At the harmonic transition-state theory on r2SCAN+rVV10//rev-vdW-DF2 level, the reaction Rh(acac)(cod)* → Rh(acac)* + cod* on Rh(111) precovered with 1.3 acac per nm² (1.57 nm² cell, acac: acetylacetonate, cod: 1,5-cyclooctadiene) (remark: the same calculation in rev-vdW-DF2 missed its lab check on clean surfaces' barriers; the slab's lower magnetic state isn't used; may be too fast, as any rise to the separated fragments isn't counted) shows a log10 of the forward rate constant in s⁻¹ at 200 °C of -11.7, a log10 of the forward rate constant in s⁻¹ at 300 °C of -7.0, a log10 of the forward rate constant in s⁻¹ at 400 °C of -3.8 and a log10 γ (reaction probability per gas-phase collision with the surface, no blocking by the layer, 300 °C) of -0.8.

According to harmonic transition-state theory on rev-vdW-DF2, the reaction MoCp(CO)2* → Mo(CO)2* + (Cp)* on Mo(110) precovered with 11.4 O per nm² (1.75 nm² of surface per periodic cell) (remark: this method missed its lab check on clean surfaces' barriers; the layer has a lower arrangement that the search missed; the barrier may be far too high, as the path may not begin at the reactant's lowest pose; the surface itself rearranges; the layer rearranges into a higher form than its reference, and a lower one may exist; the saddle is mainly another motion than the bond's breaking) has a log10 of the forward rate constant in s⁻¹ at 200 °C of -19.6, a log10 of the forward rate constant in s⁻¹ at 300 °C of -13.6 and a log10 of the forward rate constant in s⁻¹ at 400 °C of -9.4.